Computed values

We ran DFT (PBE) on Ag3Cd (Pnnm) (+1% biaxial strain in the (100) plane) and found that its average DOS within approximately ±0.2 eV of the Fermi level is 0.288 states/eV per atom, its elastic strain energy is 1.391 meV atom⁻¹ and its mean in-plane normal stress in the tension-positive convention is 1.115 GPa. We ran HSE06@PBE on Ca4RbAsO3 (P-6m2) (uniaxial ε_[0001] = +1.6%, ε⊥ = 0) and found that its calculated band gap Eg is 1.98 eV. We ran PBE0 on Zn6SSe5 (R3) and found that its calculated band gap Eg is 3.31 eV. We ran MACE-MPA-0 (machine-learned potential) on Co5Ge2Si3 (C2/m) and found that its volume is 11.2 A^3/atom. We ran PET-OMAD-S (machine-learned potential) on delafossite InCuO2 ((11-20) biaxial strain, ε = +1.5%) and found that its elastic strain energy is 4.696 meV atom⁻¹ and its mean in-plane normal stress in the tension-positive convention is 3.664 GPa. When trigonal Se (P3221) (-0.8% biaxial strain in the (10-10) plane) is calculated with PBE+D3(BJ) (remark: doubtful: the result may have an error that comes from the set-up or the analysis), the average nearest-neighbour interatomic distance is 2.441 Å. We ran MACE-MPA-0 (machine-learned potential) on Nb2RuN3 (P-3m1) (remark: without LO-TO splitting) and found that its maximum zone-center phonon frequency (no LO-TO splitting) is 403 cm-1. When SnGeSi4 (Imm2) ((001) biaxial strain, ε = -2.25%) is calculated with DFT (PBEsol), the volume is 22.0 A^3/atom. We ran DFT (PBE) on Si4CGe3 (Pm) (+1.2% uniaxial strain along [001]) and found that its lattice parameter a is 6.490 Å, its b-axis length is 3.761 Å, its unit-cell edge length c is 12.51 Å, its calculated density is 3.723 g/cm3, its average nearest-neighbour interatomic distance is 2.214 Å and its d_min(C–first shell) is 1.937 Å. When AlCo8Ta3 (C2/m) (at 4.5 GPa) is calculated with DFT (PBE), the volume is 12.1 A^3/atom. We ran GLLB-SC on cubic SnK2Br6 (Fm-3m) (fixed K2SeBr6 cell) and found that its electron effective mass m* is 0.34 m_0. We ran DFT-LDA on AlIn3N4 (Cm) (-0.75% biaxial strain in the (010) plane) and found that its electron effective mass m* is 0.09 m_0.